Within PBEsol, an ordered alloy with C substituting for 1 of 32 Si atoms in Si in Fd3̄m (neutral Si₃₁C supercell, space group I4̄3m) is found to have a mean lattice constant a (of the host's cell) of 5.364 Å. An ordered alloy with Mg substituting for 1 of 8 Ga atoms in GaAs in F4̄3m (neutral Ga₇MgAs₈ supercell, space group F4̄3m) was studied in RPBE, where its mean lattice constant a (of the host's cell) equals 5.842 Å.